Calculations on VGa3 in I4/mmm with r2SCAN+D3(BJ)-ATM yield a DOS within ~0.2 eV of E_F of 0.190 states/eV per atom and an average electron speed at the Fermi level of 2.264 10⁵ m/s.

Calculations on BeCd2ZnTe4 in R3m ((0001) plane strained biaxially by +3%) with DFT (r2SCAN) (remark: without LO-TO splitting) yield a highest-frequency Γ mode without LO–TO splitting of 462 cm^-1.

Calculations on Rb2InLaS4 in P2/m with DFT (PBEsol) yield a volume per atom of 27.4 Å3/atom.

Calculations on SnGe6C in P3m1 (+2.25% uniaxial strain along [0001], other dimensions held) with DFT-LDA yield a DOS within ~0.2 eV of E_F of 0.253 states/eV per atom, a strain-induced change in total energy of 5.715 meV per atom and an applied uniaxial stress (σ > 0 for tension) of 3.746 GPa.